Relaxed structures from a DFT study of Ru on Ga's site in GaAl3P4 (P-43m)

They can include metastable forms and reference structures, such as a clean host or a free molecule. Learned potentials proposed many of the starting structures, and made any amorphous part.

A periodic cell (Al18Ga5P24Ru, charge +1), relaxed in HSE06:
48
Lattice="-5.4726 -5.4726 5.4726 -5.4726 5.4726 5.4726 -5.4726 0 -10.9453" pbc="T T T"
P -6.864 1.386 -6.822
Al -8.217 -2.736 -5.512
Ga -5.484 -0.001 -5.457
Al -8.229 2.749 -5.435
P -9.644 -4.156 -4.166
P -6.869 -1.388 -4.111
P -9.58 1.355 -4.099
P -4.093 1.362 -4.09
Al -10.99 -2.74 -2.742
Al -5.492 -2.746 -2.744
Al -8.214 -0.014 -2.732
Al -2.742 -0.032 -2.73
Al -10.915 2.747 -2.747
Al -5.474 2.726 -2.734
P -6.871 -4.113 -1.389
P -9.586 -1.397 -1.388
P -4.129 -1.372 -1.372
P -12.31 1.385 -1.39
P -6.851 1.365 -1.372
P -9.585 4.108 -1.359
Al -8.217 -2.749 -0.003
Ga -10.94 -0.003 -0.015
Ga -5.495 -0.003 0.009
Ru -0.016 -0.001 0.004
Al -8.219 2.727 -0.002
P -1.336 -1.316 1.321
P -12.306 -1.369 1.368
P -6.849 -1.396 1.383
P -9.585 1.366 1.371
P -4.131 1.386 1.389
P -6.853 4.11 1.355
Al -5.448 -2.739 2.738
Al -13.696 -0.032 2.726
Al -8.222 -0.014 2.729
Al -2.743 0.041 2.738
Al -5.523 2.752 2.745
P -9.568 -1.39 4.105
P -4.1 -1.356 4.089
P -6.858 1.356 4.096
P -6.795 -4.156 4.163
Al -8.21 2.745 5.434
Al -8.22 -2.738 5.509
Ga -10.951 -0.003 5.452
Ga -5.484 0.004 5.471
P -9.577 1.384 6.823
P -6.866 -1.356 6.854
Al -8.223 0.041 8.205
P -9.638 -1.306 9.63

A periodic cell (Al18Ga5P24Ru, net moment 1 μB), relaxed in HSE06:
48
Lattice="-5.4726 -5.4726 5.4726 -5.4726 5.4726 5.4726 -5.4726 0 -10.9453" pbc="T T T"
P -6.845 1.378 -6.84
Al -8.218 -2.756 -5.501
Ga -5.469 0.003 -5.474
Al -8.198 2.765 -5.478
P -9.634 -4.181 -4.204
P -12.299 -1.365 -4.116
P -6.856 -1.381 -4.124
P -9.572 1.395 -4.113
Al -10.951 -2.774 -2.78
Al -13.638 0.027 -2.769
Al -8.209 0.006 -2.753
Al -10.941 2.786 -2.765
Al -5.487 -2.737 -2.743
Al -2.719 -0.007 -2.709
P -6.863 -4.109 -1.387
P -9.573 -1.393 -1.407
P -4.121 -1.367 -1.375
P -15 -1.289 -1.381
P -12.286 1.392 -1.395
P -6.837 1.367 -1.375
P -9.565 4.11 -1.37
Al -8.207 -2.734 -0.003
Ga -10.93 -0.005 -0.026
Ga -5.484 -0.005 0.018
Al -8.206 2.733 -0.003
P -9.552 -4.109 1.38
P -12.294 -1.365 1.368
P -6.841 -1.393 1.401
P -1.413 -1.284 1.375
P -9.578 1.368 1.368
P -4.131 1.391 1.39
P -6.848 4.114 1.363
Al -10.929 -2.736 2.735
Al -13.696 -0.007 2.702
Al -8.205 0.007 2.746
Al -5.464 -2.775 2.773
Al -2.776 0.027 2.763
Al -5.476 2.786 2.758
P -9.559 -1.38 4.115
P -4.116 -1.366 4.11
P -6.843 1.395 4.107
P -6.788 -4.178 4.201
Al -8.2 -2.754 5.496
Ga -10.943 0.004 5.465
Ga -5.471 0.013 5.47
Al -8.214 2.766 5.473
Ru -5.472 5.382 5.467
P -9.569 1.379 6.836

A periodic cell (Al18Ga5P24Ru, charge -1, net moment 2 μB), relaxed in HSE06:
48
Lattice="-5.4726 -5.4726 5.4726 -5.4726 5.4726 5.4726 -5.4726 0 -10.9453" pbc="T T T"
P -6.873 1.384 -6.84
Al -8.237 -2.793 -5.462
Ga -5.496 0.004 -5.493
Al -8.232 2.797 -5.498
P -9.569 -4.196 -4.093
P -6.864 -1.379 -4.123
P -9.58 1.4 -4.117
Al -10.932 -2.79 -2.766
Al -13.645 -0.007 -2.761
Al -8.224 0.008 -2.758
Al -2.755 0.004 -2.764
Al -10.963 2.791 -2.764
Al -5.486 -2.731 -2.739
P -9.582 -1.379 -1.39
P -4.112 -1.367 -1.383
P -12.295 1.382 -1.388
P -6.844 1.369 -1.384
P -9.57 4.104 -1.364
P -6.826 -4.102 -1.348
Al -8.207 -2.724 -0.002
Ga -10.941 0.003 -0.01
Ga -5.473 0.003 0.003
Al -8.207 2.734 -0.003
P -9.59 -4.102 1.342
P -12.303 -1.366 1.376
P -6.83 -1.378 1.386
P -1.377 -1.272 1.376
P -9.572 1.369 1.379
P -4.12 1.381 1.382
P -6.845 4.105 1.356
Al -10.931 -2.731 2.732
Al -5.483 -2.792 2.76
Al -13.66 0.004 2.757
Al -8.192 0.008 2.751
Al -2.769 -0.007 2.755
Al -5.453 2.791 2.756
P -6.847 -4.2 4.091
P -9.551 -1.38 4.115
P -4.118 -1.396 4.116
P -6.834 1.4 4.111
Ru -5.471 -5.472 5.471
Al -8.178 -2.794 5.456
Ga -10.918 0.004 5.484
Ga -5.471 -0.003 5.469
Al -8.184 2.795 5.491
P -6.824 -1.394 6.822
P -9.542 1.382 6.834
P -9.568 -1.272 9.561

A periodic cell (Al18Ga5P24Ru, charge -2, net moment 3 μB), relaxed in HSE06:
48
Lattice="-5.4726 -5.4726 5.4726 -5.4726 5.4726 5.4726 -5.4726 0 -10.9453" pbc="T T T"
P -6.84 1.365 -6.86
Ga -5.466 0.008 -5.502
Al -8.23 2.749 -5.522
Al -8.238 -2.756 -5.45
P -9.59 -4.11 -4.117
P -6.833 -1.358 -4.12
P -9.576 1.379 -4.107
P -12.3 4.112 -4.115
Al -10.922 -2.754 -2.769
Al -8.217 0.002 -2.751
Al -10.989 2.747 -2.757
Al -5.479 -2.723 -2.73
Al -13.7 -0.035 -2.711
Al -2.703 0.04 -2.715
P -6.845 -4.103 -1.362
P -9.588 -1.356 -1.365
P -4.081 -1.377 -1.381
P -12.32 1.363 -1.358
P -6.84 1.377 -1.385
P -9.57 4.093 -1.387
Al -8.207 -2.718 -0.002
Ga -10.963 0.001 0.013
Ga -5.452 0.002 -0.02
Al -8.207 2.746 -0.003
P -9.571 -4.104 1.356
P -12.333 -1.376 1.375
P -6.826 -1.354 1.359
P -9.575 1.377 1.378
P -4.096 1.363 1.353
P -6.845 4.094 1.38
Al -10.936 -2.723 2.724
Al -13.711 0.039 2.708
Al -8.199 0.002 2.744
Al -2.714 -0.035 2.705
Al -5.492 -2.755 2.761
Al -5.428 2.747 2.752
P -6.826 -4.108 4.11
P -9.581 -1.359 4.114
P -4.099 -1.366 4.098
P -6.84 1.378 4.102
P -4.115 4.111 4.109
Al -8.177 -2.756 5.444
Ga -10.95 0.008 5.494
Ga -5.47 -0.011 5.468
Al -8.185 2.749 5.516
Ru -5.472 5.471 5.469
P -6.842 -1.363 6.839
P -9.575 1.364 6.853

A periodic cell (Al18Ga5P24Ru, charge +3, net moment 2 μB), relaxed in HSE06:
48
Lattice="-5.4726 -5.4726 5.4726 -5.4726 5.4726 5.4726 -5.4726 0 -10.9453" pbc="T T T"
P -6.758 -1.288 -9.647
Al -8.228 0.074 -8.187
P -9.557 -1.363 -6.856
P -6.847 1.382 -6.818
Al -8.173 -2.715 -5.53
Ga -5.475 -0.003 -5.437
Al -8.191 2.729 -5.406
P -9.646 -4.155 -4.172
P -6.855 -1.389 -4.097
P -9.572 1.354 -4.11
Al -2.765 -0.05 -2.757
Al -11.005 -2.714 -2.716
Al -8.2 -0.013 -2.73
Al -10.858 2.722 -2.717
Al -5.474 2.722 -2.732
P -6.851 -4.098 -1.395
P -9.559 -1.401 -1.392
P -4.124 -1.357 -1.36
P -12.293 1.383 -1.388
P -6.846 1.366 -1.372
P -9.576 4.134 -1.355
Al -8.207 -2.759 -0.003
Ga -10.905 -0.007 -0.021
Ga -5.508 -0.008 0.01
Al -8.205 2.723 -0.004
P -6.839 4.135 1.346
P -9.563 -4.099 1.386
P -12.286 -1.355 1.353
P -6.853 -1.4 1.385
P -9.566 1.367 1.362
P -4.128 1.384 1.384
Al -5.411 -2.716 2.707
Al -13.648 -0.05 2.746
Al -8.215 -0.013 2.722
Al -10.942 2.721 2.721
Al -5.557 2.726 2.709
P -9.558 -1.391 4.09
P -6.841 1.353 4.104
P -6.771 -4.159 4.174
Ga -10.937 -0.004 5.426
Al -8.223 2.724 5.4
Ru -5.476 -5.456 5.478
Al -8.242 -2.715 5.526
Ga -5.468 0.003 5.466
P -6.857 -1.355 6.848
P -9.57 1.379 6.816
Al -8.185 0.073 8.178
P -9.67 -1.278 9.653

A periodic cell (Al18Ga5P24Ru, charge -3, net moment 2 μB), relaxed in HSE06:
48
Lattice="-5.4726 -5.4726 5.4726 -5.4726 5.4726 5.4726 -5.4726 0 -10.9453" pbc="T T T"
P -6.846 1.37 -6.856
P -9.578 -1.366 -6.833
Ga -5.467 0.013 -5.503
Al -8.238 2.773 -5.537
Al -8.261 -2.789 -5.444
P -9.645 -4.165 -4.18
P -6.845 -1.358 -4.132
P -9.57 1.393 -4.107
Al -10.919 -2.79 -2.803
Al -8.219 0.008 -2.753
Al -10.994 2.77 -2.767
Al -5.491 -2.712 -2.73
Al -13.678 -0.025 -2.724
Al -2.681 0.067 -2.683
P -6.854 -4.1 -1.365
P -9.596 -1.366 -1.381
P -4.084 -1.371 -1.383
P -12.306 1.368 -1.362
P -6.836 1.387 -1.388
P -9.563 4.105 -1.392
Al -8.206 -2.701 -0.002
Ga -10.96 -0.002 0.006
Ga -5.453 0.002 -0.013
Al -8.209 2.755 -0.004
P -9.561 -4.099 1.359
P -12.332 -1.373 1.376
P -6.814 -1.362 1.373
P -1.399 -1.338 1.396
P -9.578 1.385 1.381
P -4.108 1.373 1.357
P -6.854 4.103 1.385
Al -10.925 -2.711 2.722
Al -8.196 0.006 2.746
Al -2.736 -0.025 2.717
Al -13.732 0.066 2.676
Al -5.489 -2.787 2.793
Al -5.421 2.774 2.767
P -9.568 -1.362 4.124
P -6.849 1.394 4.103
P -6.763 -4.163 4.167
Al -8.148 -2.791 5.434
Ga -10.949 0.008 5.494
Ga -5.472 -0.009 5.468
Al -8.185 2.771 5.53
Ru -5.481 5.341 5.478
P -6.833 -1.365 6.826
P -9.571 1.364 6.849
P -9.552 -1.323 9.551

A periodic cell (Al18Ga5P24Ru, charge +2, net moment 1 μB), relaxed in DD-RSH-CAM:
48
Lattice="-5.4726 -5.4726 5.4726 -5.4726 5.4726 5.4726 -5.4726 0 -10.9453" pbc="T T T"
P -6.861 1.381 -6.827
Al -8.189 -2.727 -5.523
Ga -5.482 -0.006 -5.449
Al -8.207 2.74 -5.42
P -9.66 -4.144 -4.176
P -6.869 -1.39 -4.101
P -9.575 1.364 -4.099
P -4.101 1.374 -4.081
Al -10.996 -2.727 -2.717
Al -8.21 -0.011 -2.731
Al -2.766 -0.045 -2.743
Al -10.896 2.739 -2.731
Al -5.483 2.724 -2.724
P -6.864 -4.098 -1.396
P -9.568 -1.398 -1.387
P -4.136 -1.37 -1.369
P -12.313 1.378 -1.396
P -6.86 1.367 -1.368
P -9.58 4.116 -1.364
Al -8.218 -2.758 -0.002
Ga -10.929 -0.006 -0.018
Ga -5.506 -0.004 0.014
Ru -0.017 0.011 0.007
Al -8.218 2.733 -0.002
P -12.302 -1.369 1.367
P -6.865 -1.398 1.382
P -9.576 1.368 1.364
P -4.128 1.383 1.397
P -6.858 4.118 1.359
Al -5.441 -2.729 2.712
Al -13.672 -0.045 2.739
Al -8.226 -0.011 2.724
Al -10.956 2.724 2.718
Al -5.545 2.744 2.729
Al -2.758 0.049 2.755
P -9.566 -1.391 4.094
P -4.102 -1.378 4.09
P -6.862 1.363 4.096
P -6.779 -4.145 4.175
P -4.199 4.156 4.181
Ga -10.953 -0.008 5.44
Al -8.231 2.736 5.418
Al -8.247 -2.727 5.521
Ga -5.481 0.013 5.47
P -9.579 1.376 6.827
P -6.78 4.148 6.774
P -6.864 -1.372 6.853
Al -8.208 0.048 8.188

A periodic cell (Al18Ga5P24Ru, charge +1), relaxed in DD-RSH-CAM:
48
Lattice="-5.4726 -5.4726 5.4726 -5.4726 5.4726 5.4726 -5.4726 0 -10.9453" pbc="T T T"
P -6.862 1.387 -6.832
Al -8.216 -2.734 -5.506
Ga -5.487 -0.005 -5.458
Al -8.225 2.747 -5.441
P -9.643 -4.158 -4.162
P -6.869 -1.392 -4.1
P -9.58 1.366 -4.098
P -4.101 1.367 -4.085
Al -10.983 -2.735 -2.738
Al -8.216 -0.01 -2.736
Al -2.747 -0.03 -2.734
Al -10.922 2.748 -2.745
Al -5.484 2.723 -2.728
P -6.864 -4.105 -1.393
P -9.573 -1.396 -1.386
P -4.125 -1.374 -1.374
P -12.323 1.387 -1.394
P -6.859 1.361 -1.367
P -9.583 4.107 -1.367
Al -8.219 -2.757 -0.002
Ga -10.945 -0.004 -0.02
Ga -5.49 -0.003 0.015
Ru -0.015 0.006 0.004
Al -8.218 2.733 -0.002
P -1.333 -1.311 1.316
P -12.312 -1.373 1.37
P -6.862 -1.396 1.381
P -9.576 1.362 1.363
P -4.116 1.389 1.393
P -6.854 4.108 1.363
Al -5.456 -2.736 2.733
Al -13.689 -0.03 2.73
Al -8.22 -0.01 2.731
Al -2.744 0.033 2.743
Al -10.954 2.723 2.723
Al -5.517 2.75 2.744
P -9.567 -1.392 4.095
P -4.102 -1.368 4.089
P -6.859 1.366 4.096
P -6.797 -4.158 4.16
Al -8.214 2.745 5.439
Al -8.22 -2.734 5.504
Ga -10.95 -0.006 5.451
Ga -5.482 0.006 5.471
P -9.578 1.385 6.832
P -6.865 -1.364 6.855
Al -8.223 0.034 8.202
P -9.641 -1.305 9.634

A periodic cell (Al18Ga5P24Ru, net moment 1 μB), relaxed in DD-RSH-CAM:
48
Lattice="-5.4726 -5.4726 5.4726 -5.4726 5.4726 5.4726 -5.4726 0 -10.9453" pbc="T T T"
P -6.848 1.382 -6.841
Al -8.221 -2.759 -5.502
Ga -5.469 0.003 -5.474
Al -8.201 2.769 -5.481
P -9.637 -4.184 -4.207
P -12.3 -1.368 -4.114
P -6.86 -1.386 -4.122
P -9.57 1.399 -4.11
Al -10.951 -2.777 -2.782
Al -13.636 0.028 -2.772
Al -8.21 0.006 -2.754
Al -10.943 2.79 -2.769
Al -5.487 -2.737 -2.743
Al -2.716 -0.006 -2.706
P -6.867 -4.108 -1.392
P -9.57 -1.398 -1.411
P -4.117 -1.37 -1.377
P -14.996 -1.284 -1.384
P -12.287 1.396 -1.4
P -6.839 1.369 -1.377
P -9.563 4.107 -1.372
Al -8.207 -2.735 -0.003
Ga -10.931 -0.005 -0.028
Ga -5.483 -0.006 0.02
Al -8.206 2.733 -0.003
P -9.548 -4.108 1.385
P -12.297 -1.368 1.371
P -6.843 -1.398 1.406
P -1.417 -1.278 1.377
P -9.576 1.369 1.37
P -4.129 1.395 1.394
P -6.85 4.111 1.365
Al -10.929 -2.737 2.735
Al -13.7 -0.007 2.7
Al -8.204 0.007 2.746
Al -5.465 -2.778 2.776
Al -2.778 0.028 2.766
Al -5.473 2.79 2.761
P -9.555 -1.384 4.113
P -4.115 -1.369 4.108
P -6.845 1.399 4.105
P -6.785 -4.181 4.204
Al -8.197 -2.757 5.496
Ga -10.943 0.004 5.464
Ga -5.471 0.014 5.47
Al -8.211 2.77 5.476
Ru -5.472 5.379 5.467
P -9.566 1.382 6.837

A periodic cell (Al18Ga5P24Ru, charge -1, net moment 2 μB), relaxed in DD-RSH-CAM:
48
Lattice="-5.4726 -5.4726 5.4726 -5.4726 5.4726 5.4726 -5.4726 0 -10.9453" pbc="T T T"
P -6.876 1.388 -6.844
Al -8.238 -2.795 -5.459
Ga -5.498 0.003 -5.496
Al -8.233 2.798 -5.501
P -9.562 -4.198 -4.086
P -6.866 -1.382 -4.12
P -9.578 1.405 -4.115
Al -10.928 -2.791 -2.767
Al -13.64 -0.006 -2.766
Al -8.224 0.009 -2.759
Al -2.759 0.003 -2.769
Al -10.966 2.793 -2.766
Al -5.485 -2.731 -2.739
P -9.58 -1.38 -1.393
P -4.108 -1.37 -1.385
P -12.298 1.386 -1.391
P -6.846 1.37 -1.387
P -9.567 4.1 -1.366
P -6.825 -4.099 -1.348
Al -8.207 -2.724 -0.002
Ga -10.942 0.003 -0.011
Ga -5.471 0.003 0.003
Al -8.207 2.732 -0.003
P -9.59 -4.099 1.342
P -12.306 -1.369 1.378
P -6.833 -1.38 1.388
P -1.384 -1.269 1.382
P -9.569 1.371 1.381
P -4.117 1.385 1.385
P -6.847 4.101 1.359
Al -10.931 -2.731 2.732
Al -5.486 -2.794 2.761
Al -13.656 0.003 2.762
Al -8.191 0.009 2.752
Al -2.774 -0.006 2.759
Al -5.45 2.793 2.757
P -6.854 -4.202 4.084
P -9.549 -1.383 4.113
P -4.118 -1.401 4.116
P -6.836 1.405 4.108
Ru -5.471 -5.472 5.471
Al -8.177 -2.795 5.453
Ga -10.917 0.003 5.487
Ga -5.471 -0.002 5.469
Al -8.182 2.796 5.494
P -6.824 -1.4 6.822
P -9.539 1.387 6.838
P -9.561 -1.27 9.555

A periodic cell (Al18Ga5P24Ru, charge -2, net moment 3 μB), relaxed in DD-RSH-CAM:
48
Lattice="-5.4726 -5.4726 5.4726 -5.4726 5.4726 5.4726 -5.4726 0 -10.9453" pbc="T T T"
P -6.841 1.366 -6.865
Ga -5.465 0.007 -5.505
Al -8.227 2.746 -5.524
Al -8.235 -2.753 -5.447
P -9.581 -4.101 -4.108
P -6.833 -1.358 -4.116
P -9.573 1.383 -4.104
P -12.308 4.103 -4.108
Al -10.919 -2.751 -2.766
Al -8.216 0.003 -2.75
Al -10.991 2.744 -2.755
Al -5.478 -2.723 -2.73
Al -13.697 -0.038 -2.713
Al -2.706 0.043 -2.719
P -6.845 -4.1 -1.362
P -9.584 -1.355 -1.364
P -4.076 -1.38 -1.384
P -12.324 1.364 -1.359
P -6.842 1.379 -1.388
P -9.566 4.089 -1.391
Al -8.207 -2.717 -0.002
Ga -10.964 0.001 0.015
Ga -5.45 0.002 -0.023
Al -8.207 2.745 -0.003
P -9.571 -4.1 1.356
P -12.338 -1.38 1.378
P -6.829 -1.353 1.359
P -9.573 1.379 1.381
P -4.091 1.364 1.353
P -6.849 4.09 1.385
Al -10.938 -2.722 2.723
Al -13.708 0.042 2.712
Al -8.199 0.003 2.744
Al -2.717 -0.039 2.707
Al -5.425 2.744 2.749
Al -5.496 -2.752 2.758
P -6.835 -4.1 4.102
P -9.582 -1.358 4.11
P -4.099 -1.37 4.098
P -6.843 1.382 4.099
P -4.106 4.102 4.101
Al -8.18 -2.753 5.441
Ga -10.951 0.007 5.497
Ga -5.47 -0.01 5.468
Al -8.188 2.746 5.519
Ru -5.472 5.471 5.469
P -6.842 -1.368 6.839
P -9.573 1.365 6.859

A periodic cell (Al18Ga5P24Ru, charge +3, net moment 2 μB), relaxed in DD-RSH-CAM:
48
Lattice="-5.4726 -5.4726 5.4726 -5.4726 5.4726 5.4726 -5.4726 0 -10.9453" pbc="T T T"
P -6.764 -1.282 -9.649
Al -8.234 0.071 -8.177
P -6.849 1.388 -6.826
Ru -10.948 -5.453 -5.468
Al -8.169 -2.707 -5.532
Ga -5.476 -0.005 -5.443
Al -8.191 2.726 -5.404
P -9.642 -4.156 -4.176
P -6.85 -1.393 -4.091
P -9.569 1.359 -4.101
Al -2.767 -0.049 -2.761
Al -10.996 -2.711 -2.709
Al -8.195 -0.014 -2.731
Al -10.867 2.723 -2.717
Al -5.481 2.72 -2.732
P -6.845 -4.096 -1.398
P -9.547 -1.401 -1.389
P -4.115 -1.361 -1.364
P -12.304 1.383 -1.39
P -6.851 1.366 -1.369
P -9.576 4.125 -1.364
Al -8.207 -2.768 -0.003
Ga -10.908 -0.008 -0.022
Ga -5.503 -0.008 0.012
Al -8.205 2.726 -0.004
P -9.569 -4.096 1.389
P -12.295 -1.357 1.357
P -6.865 -1.4 1.381
P -9.56 1.367 1.361
P -4.115 1.385 1.386
P -6.839 4.128 1.355
Al -5.42 -2.711 2.702
Al -8.219 -0.015 2.722
Al -10.935 2.719 2.721
Al -5.548 2.725 2.709
Al -13.647 -0.05 2.752
P -9.563 -1.395 4.082
P -4.092 -1.373 4.09
P -6.845 1.36 4.094
P -6.773 -4.16 4.175
Ga -10.935 -0.006 5.431
Al -8.224 2.721 5.4
Al -8.245 -2.707 5.526
Ga -5.47 0.011 5.467
P -6.85 -1.366 6.85
P -9.571 1.385 6.825
Al -8.18 0.073 8.168
P -9.663 -1.271 9.653

A periodic cell (Al18Ga5P24Ru, charge -3, net moment 2 μB), relaxed in DD-RSH-CAM:
48
Lattice="-5.4726 -5.4726 5.4726 -5.4726 5.4726 5.4726 -5.4726 0 -10.9453" pbc="T T T"
P -6.84 1.367 -6.867
P -9.572 -1.368 -6.843
Ga -5.467 0.01 -5.496
Al -8.23 2.756 -5.536
Al -8.258 -2.777 -5.442
P -9.614 -4.142 -4.149
P -6.842 -1.359 -4.119
P -9.574 1.396 -4.107
Al -10.912 -2.778 -2.793
Al -8.219 0.01 -2.755
Al -10.997 2.751 -2.757
Al -5.475 -2.709 -2.734
Al -13.697 -0.03 -2.712
Al -2.696 0.059 -2.701
P -6.842 -4.092 -1.369
P -9.583 -1.362 -1.377
P -4.08 -1.371 -1.378
P -15.041 -1.343 -1.375
P -12.327 1.366 -1.36
P -6.843 1.384 -1.384
P -9.569 4.1 -1.395
Al -8.203 -2.702 -0.003
Ga -10.96 -0.001 0.002
Ga -5.453 0.004 -0.01
Al -8.209 2.759 -0.004
P -9.568 -4.089 1.361
P -12.335 -1.371 1.371
P -6.822 -1.36 1.368
P -1.387 -1.364 1.382
P -9.571 1.379 1.376
P -4.09 1.372 1.357
P -6.85 4.098 1.387
Al -10.939 -2.709 2.723
Al -8.192 0.007 2.745
Al -2.718 -0.026 2.705
Al -13.717 0.06 2.695
Al -5.495 -2.776 2.785
Al -5.416 2.759 2.759
P -6.794 -4.14 4.137
P -9.57 -1.364 4.107
P -6.846 1.397 4.102
Al -8.153 -2.777 5.431
Ga -10.947 0.002 5.487
Ga -5.472 -0.009 5.468
Al -8.193 2.751 5.527
Ru -5.49 5.386 5.486
P -6.838 -1.37 6.836
P -9.578 1.36 6.861
